{"formula": "Mg3P2(110) grown on MgAl2O4(110)", "xc": "r2SCAN+rVV10 with HSE06 band edges", "valence band lineup (Mg3P2 measured from MgAl2O4) [eV]": 3.48, "conduction band lineup (Mg3P2 measured from MgAl2O4) [eV]": -1.56}
{"formula": "ScVO4(100) grown on InSiTe3(0001)", "xc": "r2SCAN+rVV10 with HSE06 band edges", "valence band lineup (ScVO4 measured from InSiTe3) [eV]": -3.41, "conduction band lineup (ScVO4 measured from InSiTe3) [eV]": -0.140}
{"formula": "P-3m1 La2O2Se(01-11) on I-42d CuGaS2(101)", "xc": "r2SCAN+rVV10 with HSE06 band edges", "valence band lineup (La2O2Se measured from CuGaS2) [eV]": -0.0167, "conduction band lineup (La2O2Se measured from CuGaS2) [eV]": 1.06}
{"formula": "Pnma YScO3(001) on Cc Cu2GeSe3(010), fit 2", "xc": "r2SCAN+rVV10 with HSE06 band edges", "valence band lineup (YScO3 measured from Cu2GeSe3) [eV]": -2.57, "conduction band lineup (YScO3 measured from Cu2GeSe3) [eV]": 3.25}
{"formula": "AlInP2(001) [zincblende (100)] grown on LiF(100)", "xc": "r2SCAN+rVV10 with HSE06 band edges", "valence band lineup (AlInP2 measured from LiF) [eV]": 5.23, "conduction band lineup (AlInP2 measured from LiF) [eV]": -4.43}
{"formula": "PtP2(110) grown on cubic GaN(110)", "xc": "r2SCAN+rVV10 with HSE06 band edges", "valence band lineup (PtP2 measured from GaN) [eV]": 1.37, "conduction band lineup (PtP2 measured from GaN) [eV]": 0.125}
{"formula": "BaSrTi2O6(100) [perovskite (110)] grown on YScO3(100)", "xc": "r2SCAN+rVV10 with HSE06 band edges", "valence band lineup (BaSrTi2O6 measured from YScO3) [eV]": 0.230, "conduction band lineup (BaSrTi2O6 measured from YScO3) [eV]": -2.77}
{"formula": "Cmcm BaCu4S3(011) on Pm-3m BaSnO3(110)", "xc": "r2SCAN+rVV10 with HSE06 band edges", "valence band lineup (BaCu4S3 measured from BaSnO3) [eV]": 3.03, "conduction band lineup (BaCu4S3 measured from BaSnO3) [eV]": 1.31}
{"formula": "Fm-3m ZrO2(110) on F-43m YNiBi(110)", "xc": "r2SCAN+rVV10 with HSE06 band edges", "valence band lineup (ZrO2 measured from YNiBi) [eV]": -4.42, "conduction band lineup (ZrO2 measured from YNiBi) [eV]": 0.358}
{"formula": "AlPO4(0001) grown on PbPo(111)", "xc": "r2SCAN+rVV10 with HSE06 band edges", "valence band lineup (AlPO4 measured from PbPo) [eV]": -4.38, "conduction band lineup (AlPO4 measured from PbPo) [eV]": 3.32}
{"formula": "R-3m RbSmSe2(11-20) on Pm-3m BaSnO3(100)", "xc": "r2SCAN+rVV10 with HSE06 band edges", "remark": "4f levels left out", "valence band lineup (RbSmSe2 measured from BaSnO3) [eV]": 1.75, "conduction band lineup (RbSmSe2 measured from BaSnO3) [eV]": 1.68}
{"formula": "LiAlSi(100) grown on Si(100)", "xc": "r2SCAN+rVV10 with HSE06 band edges", "valence band lineup (LiAlSi measured from Si) [eV]": 0.269, "conduction band lineup (LiAlSi measured from Si) [eV]": -0.384}
{"formula": "Li2Te(111) grown on GaAs(110), lattice match 2", "xc": "r2SCAN+rVV10 with HSE06 band edges", "valence band lineup (Li2Te measured from GaAs) [eV]": -0.273, "conduction band lineup (Li2Te measured from GaAs) [eV]": 1.34}
{"formula": "SrZrN2(10-14) grown on CaCN2(11-20)", "xc": "r2SCAN+rVV10 with HSE06 band edges", "valence band lineup (SrZrN2 measured from CaCN2) [eV]": 1.31, "conduction band lineup (SrZrN2 measured from CaCN2) [eV]": -2.39}
{"formula": "ThOTe(001) grown on CdCN2(01-12)", "xc": "r2SCAN+rVV10 with HSE06 band edges", "valence band lineup (ThOTe measured from CdCN2) [eV]": 0.309, "conduction band lineup (ThOTe measured from CdCN2) [eV]": -2.75}
{"formula": "LiRhO2(10-14) grown on cubic GeTe(100)", "xc": "r2SCAN+rVV10 with HSE06 band edges", "valence band lineup (LiRhO2 measured from GeTe) [eV]": -1.42, "conduction band lineup (LiRhO2 measured from GeTe) [eV]": 1.68}
{"formula": "CsAgO(100) grown on SrCaGe(101), lattice match 2", "xc": "r2SCAN+rVV10 with HSE06 band edges", "valence band lineup (CsAgO measured from SrCaGe) [eV]": -2.29, "conduction band lineup (CsAgO measured from SrCaGe) [eV]": -0.418}
{"formula": "NaCl(100) grown on Nd2O2Te(102)", "xc": "r2SCAN+rVV10 with HSE06 band edges", "remark": "4f levels left out", "valence band lineup (NaCl measured from Nd2O2Te) [eV]": -3.99, "conduction band lineup (NaCl measured from Nd2O2Te) [eV]": 0.519}
{"formula": "KHoS2(0001) grown on hexagonal MoTe2(0001)", "xc": "r2SCAN+rVV10 with HSE06 band edges", "remark": "4f levels left out", "valence band lineup (KHoS2 measured from MoTe2) [eV]": 0.716, "conduction band lineup (KHoS2 measured from MoTe2) [eV]": 2.69}
{"formula": "CaB2O4(001) grown on TiNiSn(110)", "xc": "r2SCAN+rVV10 with HSE06 band edges", "valence band lineup (CaB2O4 measured from TiNiSn) [eV]": -4.00, "conduction band lineup (CaB2O4 measured from TiNiSn) [eV]": 2.62}
{"formula": "GaS(0001) grown on SiO2(101) (P41212)", "xc": "r2SCAN+rVV10 with HSE06 band edges", "valence band lineup (GaS measured from SiO2) [eV]": 3.29, "conduction band lineup (GaS measured from SiO2) [eV]": -1.99}
{"formula": "F-43m CdS(110) on Pnma Sr3SiO(100)", "xc": "r2SCAN+rVV10 with HSE06 band edges", "valence band lineup (CdS measured from Sr3SiO) [eV]": -1.73, "conduction band lineup (CdS measured from Sr3SiO) [eV]": -0.306}
{"formula": "MgAs4(100) grown on ZnO(10-10)", "xc": "r2SCAN+rVV10 with HSE06 band edges", "valence band lineup (MgAs4 measured from ZnO) [eV]": 2.25, "conduction band lineup (MgAs4 measured from ZnO) [eV]": 1.13}
{"formula": "MnF2(100) grown on Pb2O3(10-1)", "xc": "r2SCAN+rVV10 with HSE06 band edges", "valence band lineup (MnF2 measured from Pb2O3) [eV]": 0.0122, "conduction band lineup (MnF2 measured from Pb2O3) [eV]": 2.84}
{"formula": "BeTe(111)B grown on BaS3(101)", "xc": "r2SCAN+rVV10 with HSE06 band edges", "valence band lineup (BeTe measured from BaS3) [eV]": 1.45, "conduction band lineup (BeTe measured from BaS3) [eV]": 1.38}
{"formula": "F-43m GaN(110) on Cmc21 Sr2Nb2O7(010)", "xc": "r2SCAN+rVV10 with HSE06 band edges", "valence band lineup (GaN measured from Sr2Nb2O7) [eV]": 1.46, "conduction band lineup (GaN measured from Sr2Nb2O7) [eV]": 0.410}
{"formula": "SiC(110) (F-43m) grown on BaCu2Se2(001)", "xc": "r2SCAN+rVV10 with HSE06 band edges", "valence band lineup (SiC measured from BaCu2Se2) [eV]": -0.773, "conduction band lineup (SiC measured from BaCu2Se2) [eV]": -0.239}
{"formula": "ZnSnAs2(110) grown on As2Te3(201)", "xc": "r2SCAN+rVV10 with HSE06 band edges", "valence band lineup (ZnSnAs2 measured from As2Te3) [eV]": 0.183, "conduction band lineup (ZnSnAs2 measured from As2Te3) [eV]": 0.162}
{"formula": "PbF2(110) grown on CuGaS2(110)", "xc": "r2SCAN+rVV10 with HSE06 band edges", "valence band lineup (PbF2 measured from CuGaS2) [eV]": -2.42, "conduction band lineup (PbF2 measured from CuGaS2) [eV]": 0.824}
{"formula": "Si(100) grown on KHoS2(10-11)", "xc": "r2SCAN+rVV10 with HSE06 band edges", "remark": "4f levels left out", "valence band lineup (Si measured from KHoS2) [eV]": 1.91, "conduction band lineup (Si measured from KHoS2) [eV]": -0.152}
{"formula": "InN(0001)A grown on GeSb2Te4(0001)", "xc": "r2SCAN+rVV10 with HSE06 band edges", "valence band lineup (InN measured from GeSb2Te4) [eV]": -1.50, "conduction band lineup (InN measured from GeSb2Te4) [eV]": -1.04}
{"formula": "I-42m Zr3GeO8(101) on Pmc21 ScAlN2(100) [wurtzite (11-20)], fit 2", "xc": "r2SCAN+rVV10 with HSE06 band edges", "valence band lineup (Zr3GeO8 measured from ScAlN2) [eV]": -0.838, "conduction band lineup (Zr3GeO8 measured from ScAlN2) [eV]": 0.668}